compound  symmetry  method  result
UO2(C2O4)·3H2O  P21/c  r²SCAN+rVV10  electron effective mass mn* (density of states) 39 mₑ; NC (300 K) 6.1e+21 cm⁻³; energy separation between the two lowest conduction bands 0.00 eV; hole eff. mass 3.6 mₑ; DOS effective mass m*_DOS (holes) 5.0 mₑ; hole effective density of states (Nv) at room temperature 2.8e+20 cm⁻³
PbCe2Cl2  P-3m1  r²SCAN+rVV10  electron effective mass mn* (density of states) 3.9 mₑ; NC (300 K) 1.9e+20 cm⁻³; energy of the next same-spin conduction band above the lowest conduction band 0.00 eV; hole eff. mass 1.6 mₑ; DOS effective mass m*_DOS (holes) 4.8 mₑ; hole effective density of states (Nv) at room temperature 2.6e+20 cm⁻³
Ba2MgV2Si4O14  P1  r²SCAN+U  electron effective mass mn* (density of states) 14 mₑ; NC (300 K) 1.4e+21 cm⁻³; energy of the next same-spin conduction band above the lowest conduction band 0.36 eV; absolute energy difference between the majority- and minority-spin conduction band edges 1.11 eV; DOS effective mass m*_DOS (holes) 13 mₑ; hole effective density of states (Nv) at room temperature 1.2e+21 cm⁻³
KAg5S3  P-62c  r2SCAN  electron effective mass mn* (density of states) 0.18 mₑ; NC (300 K) 1.9e+18 cm⁻³; energy separation between the two lowest conduction bands 0.69 eV; hole eff. mass 1.0 mₑ; DOS effective mass m*_DOS (holes) 1.8 mₑ; hole effective density of states (Nv) at room temperature 6e+19 cm⁻³
Ba4As2S  Fd-3m  r²SCAN+rVV10  electron effective mass mn* (density of states) 0.42 mₑ; NC (300 K) 6.9e+18 cm⁻³; energy separation between the two lowest conduction bands 0.57 eV; hole eff. mass 3.8 mₑ; DOS effective mass m*_DOS (holes) 5.5 mₑ; hole effective density of states (Nv) at room temperature 3.3e+20 cm⁻³
vacancy-ordered double perovskite Rb2TiBr6  -  r²SCAN+rVV10  electron effective mass mn* (density of states) 7.7 mₑ; NC (300 K) 5.3e+20 cm⁻³; energy separation between the two lowest conduction bands 0.00 eV; hole eff. mass 1.4 mₑ; DOS effective mass m*_DOS (holes) 5.6 mₑ; hole effective density of states (Nv) at room temperature 3.4e+20 cm⁻³
CsMn(HSO4)(SO4)·2H2O  P1  r²SCAN+U  electron effective mass mn* (density of states) 0.32 mₑ; NC (300 K) 4.5e+18 cm⁻³; energy of the next same-spin conduction band above the lowest conduction band 1.72 eV; absolute energy difference between the majority- and minority-spin conduction band edges 0.20 eV; hole eff. mass 10 mₑ; DOS effective mass m*_DOS (holes) 7.9 mₑ
OsO3F2  P21/c  r²SCAN+rVV10  electron effective mass mn* (density of states) 4.7 mₑ; NC (300 K) 2.6e+20 cm⁻³; energy separation between the two lowest conduction bands 0.00 eV; hole eff. mass 9.4 mₑ; DOS effective mass m*_DOS (holes) 14 mₑ; hole effective density of states (Nv) at room temperature 1.4e+21 cm⁻³
C24H34O14  P-1  r²SCAN+rVV10  electron effective mass mn* (density of states) 4.2 mₑ; NC (300 K) 2.2e+20 cm⁻³; energy separation between the two lowest conduction bands 0.06 eV; hole eff. mass 34 mₑ; DOS effective mass m*_DOS (holes) 13 mₑ; hole effective density of states (Nv) at room temperature 1.1e+21 cm⁻³
Li2BaCaP2  P-3m1  r2SCAN  electron effective mass mn* (density of states) 1.5 mₑ; NC (300 K) 4.7e+19 cm⁻³; energy separation between the two lowest conduction bands 1.27 eV; hole eff. mass 0.34 mₑ; DOS effective mass m*_DOS (holes) 0.40 mₑ; hole effective density of states (Nv) at room temperature 6.3e+18 cm⁻³
CsZnCmS3  Cmcm  r²SCAN+rVV10  electron effective mass mn* (density of states) 1.8 mₑ; NC (300 K) 6.2e+19 cm⁻³; energy of the next same-spin conduction band above the lowest conduction band 0.00 eV; hole eff. mass 1.9 mₑ; DOS effective mass m*_DOS (holes) 4.6 mₑ; hole effective density of states (Nv) at room temperature 2.4e+20 cm⁻³
BaCl4  P-1  r²SCAN+rVV10  electron effective mass mn* (density of states) 10 mₑ; NC (300 K) 8e+20 cm⁻³; energy separation between the two lowest conduction bands 0.00 eV; hole eff. mass 2.6 mₑ; DOS effective mass m*_DOS (holes) 3.2 mₑ; hole effective density of states (Nv) at room temperature 1.5e+20 cm⁻³
CdCoP2O7  P1  r²SCAN+U  electron effective mass mn* (density of states) 25 mₑ; NC (300 K) 3.1e+21 cm⁻³; energy of the next same-spin conduction band above the lowest conduction band 0.03 eV; hole eff. mass 11 mₑ; DOS effective mass m*_DOS (holes) 12 mₑ; hole effective density of states (Nv) at room temperature 1.1e+21 cm⁻³
NaCuHfS3  Cmcm  r2SCAN  electron effective mass mn* (density of states) 1.1 mₑ; NC (300 K) 2.9e+19 cm⁻³; energy separation between the two lowest conduction bands 0.02 eV; hole eff. mass 0.70 mₑ; DOS effective mass m*_DOS (holes) 1.7 mₑ; hole effective density of states (Nv) at room temperature 5.5e+19 cm⁻³
Nb4Ir5Sb5  I-4  r2SCAN  electron effective mass mn* (density of states) 1.0 mₑ; NC (300 K) 2.6e+19 cm⁻³; energy separation between the two lowest conduction bands 0.55 eV; hole eff. mass 0.99 mₑ; DOS effective mass m*_DOS (holes) 2.7 mₑ; hole effective density of states (Nv) at room temperature 1.1e+20 cm⁻³
K2MnTiS4  Fddd  r²SCAN+rVV10  electron effective mass mn* (density of states) 2.9 mₑ; NC (300 K) 1.2e+20 cm⁻³; energy of the next same-spin conduction band above the lowest conduction band 0.29 eV; hole eff. mass 3.3 mₑ; DOS effective mass m*_DOS (holes) 5.1 mₑ; hole effective density of states (Nv) at room temperature 2.9e+20 cm⁻³